Calculated properties

ωB97M-V//ωB97X-D3(BJ) predicts that the gas-phase dissociative electron attachment e⁻ + c-C4H6F2 → C4H6F⁻ (SMILES F[C]1CCC1) + F (parent molecule: 1,1-difluorocyclobutane) (remark: not checked against measurements) has a thermochemical threshold energy at 0 K of 4.91 eV. ωB97M-V//ωB97X-D3(BJ) gives gaseous V(OiPr) (name: isopropoxovanadium) (remark: not checked against measurements) a vertical ionization energy of 6.48 eV, an adiabatic ionization energy of 6.28 eV, a vertical electron affinity of 0.69 eV, an adiabatic electron affinity of 0.79 eV and an anion vertical detachment energy of 0.82 eV. ωB97X-D3(BJ) gives the Ga(CH3)2Cl···Ti(CH3)Cl3 product complex formed by gas-phase ligand exchange between Ga(CH3)3 and TiCl4 (singlet state) a Ti-C distance (bond that the reaction forms) of 2.03 Å and a Ti-C Mayer bond order (bond that the reaction forms) of 1.21. HSE06 on r²SCAN geometries predicts that an O atom (bonded to 1 In, 1 Ga and 1 Zn; 2.66 Å from the defect) at an O vacancy holding one H (charge -1; as H on metal; the missing O was bonded to 2 Ga and 1 Zn; nearest metals Zn at 1.4 Å, Ga at 1.4 Å, Ga at 2.0 Å, Zn at 3.4 Å and Zn at 3.7 Å) in a-InGaZnO4 cooled at a rate of 3 × 10¹² K/s (remark: such values missed their lab check; a learned potential made the glass; it may ionize in a larger cell; metals trap two of the electrons, and in HSE06 such forms are almost never as stable as charge +1) has a quadrupole coupling C_Q of ¹⁷O of 5.45 MHz. ωB97M-V/SMD//B3LYP-D4 gives the aqueous cleavage of the Ge-H bond of Ge(GeH3)3-H (a cluster model of germanium) by F⁻ (3 further explicit waters, etchant at 1 mol/L, direct path with no adduct) (remark: this method missed its lab check) an electronic energy of the reactant complex relative to the separated reactants of -25.2 kJ/mol, an electronic energy of the transition state relative to the separated reactants (Ge-F forms, Ge-H breaks and H transfer) of 124.3 kJ/mol and an electronic energy of the product complex relative to the separated reactants of 26.8 kJ/mol. RPBE on rescaled r²SCAN geometries gives cleavage fracture on (100) planes in cubic copper in Fm-3m, #225 (interlayer spacing 1.79 Å at the cleavage plane) (remark: not checked against measurements) a relaxed work of separation (both faces together, in the 1×1 cell) of 2.49 J/m², a rigid work of separation (both faces together, unrelaxed) of 2.51 J/m² and a peak traction (in rigid separation, estimated at r2SCAN's peak opening) of 18.1 GPa. DFT-HSE06 predicts that an interstitial H2 molecule in a-InGaO with In:Ga = 1:2 (mean over near-void sites) (remark: a learned potential made the glass; not checked against measurements) has a lowest single-hop barrier (charge 0, from H2 to one H on metal and a hydroxyl) of 0.71 eV and a lowest single-hop barrier (charge 0, H2 moves to another place) of 1.02 eV. r²SCAN-D4//ωB97X-D3(BJ) predicts that the gas-phase dissociative ionization e⁻ + SnEt2Cl2 → SnEtCl2 + C2H5⁺ + 2 e⁻ (remark: not checked against measurements) has a thermochemical threshold energy at 0 K of 10.64 eV.